Computed values

* t-Hf0.5Zr0.5O2 (100) slab in vacuum (P42/nmc, 8 cation layers), indexing cell: 3.6 × 3.6 × 5.2 Å, cation order: alternating Hf/Zr planes, HF coverage: 3 per 37 Å² cell on each face: r²SCAN on r²SCAN+rVV10 geometries (remark: not checked against measurements; it may have no barrier to the lower form; sensitive to the arrangement of H; only metastable) magnitude of the vacuum-level offset between the two faces 0.51 eV
* c-AsB, B-site Nb: HSE nearest-neighbour Nb–B distance, charge state -1 2.12 angstrom, Δr(Nb) from the lattice site, q = -1 2.03 angstrom, nearest-neighbour Nb–B distance, charge state -2 2.12 angstrom, Δr(Nb) from the lattice site, q = -2 2.08 angstrom
* amorphous In-Ga-Zn oxide (In:Ga:Zn = 1:3:2), O atom (neighbours Ga at 1.86 Å (which has 4 O), Zn at 1.95 Å (4 O), Zn at 1.97 Å (4 O), In at 2.32 Å (6 O)), defect-free, quenched sample 7, 1 eV broadening, energy scale calibrated to ZnO's measured peak: LAK with a full core hole on r²SCAN geometries (remark: not checked against measurements; a learned potential made the glass) absolute height of the 1st of 3 peaks in the oxygen K-edge absorption spectrum 1.29 Mb, O K-edge absorption cross section at the 2nd of 3 peaks 0.89 Mb, O K-edge absorption cross section at the 3rd of 3 peaks 0.41 Mb
* hydroxylated low-quartz SiO2(0001) with 9.7 geminal Si-OH per nm², etch step (*O)2Si(OH)2 + HF(g) + NH3(g) → (*O)2SiF(OH) + H2O(g) + NH3(g) (HF replacing OH, with NH3 as the proton's relay), 1.44 nm² supercell: RPBE//r²SCAN+rVV10 (remark: r2SCAN+rVV10 missed its lab check on barriers; a barrierless path may exist; a higher saddle may lie on the way; the saddle covers only a later part of the step; the saddle covers only part of the step; the saddle may be that of another motion) E_a,rev (from the adsorbed products) 0.46 eV
* clean (10-10) surface of GaN, O atom (in O4Ru; bonded to Ru, and to N of the surface) of reacted RuO4 (split into O3Ru (on Ga and N) and O (on Ga)), surface coverage 1.01 nm⁻²: r²SCAN ΔSCF on r²SCAN+rVV10 geometries (remark: not checked against measurements; other products may be lower; less sure, as electrons probably drifted into a level that the hole pulls down) O 1s BE shift (reference: O attached to Ru in RuO4 vapor) -1.91 eV, final-state effect on the O 1s core-electron binding energy shift from O bonded to Ru in gaseous RuO4 -2.11 eV
* aqueous reaction H14F2Si10 (SMILES F[Si]1(F)[SiH]2[SiH2][SiH]3[SiH2][SiH]([SiH2]2)[SiH2][SiH]1[SiH2]3) + S(O)2(OH)(OOH) → H14F2OSi10 (SMILES F[Si]1(F)O[SiH]2[SiH2][SiH]3[SiH2][SiH]([SiH2]2)[SiH2][SiH]1[SiH2]3) + H2SO4, purely implicit solvation in pure water, undissociated molecules at 1 M: r²SCAN-D4/SMD//B3LYP-D4 (remark: checked against only a few measurements) ΔG of reaction (25 °C) -523.7 kJ mol⁻¹
* rutile (O2Ti), Ti-site Pt, charge +1, spin 1/2, about C1 symmetry, nucleus: O with 3 Ti at 1.93 to 1.99 Å, 2.76 Å from the atom with the most spin, mean of 2 alike: r²SCAN on HSE06 geometries (remark: in a test radical the isotropic part was over 25% off the all-electron value) isotropic hyperfine interaction with the oxygen-17 nucleus -3.70 MHz, anisotropic ¹⁷O hyperfine coupling constant b (A∥ = a + 2b) -3.21 MHz
* second transition state in the aqueous oxidation of the Si-Si bond of Si(SiH3)F2-SiH3 (a cluster model of silicon) by H2O2, 6 further explicit waters, etchant at 1 mol/L, multistep oxidation; at this point: Si-O forms, Si-Si breaks, O-O breaks and 2 H transfers: B3LYP-D4/C-PCM r(Si–Si_leaving) 2.480 angstrom, magnitude of the imaginary frequency ν‡ 435 cm⁻¹